crystal	symmetry	theory	remark	energy relative to the composition-weighted average of Ga2AlAsTe3 and Ga2AlAsS3 in their Cm forms [meV atom⁻¹]
Ga2AlAsTeS2	Cm	DFT-LDA	doubtful: it includes the strain energy of another functional's geometry	34.79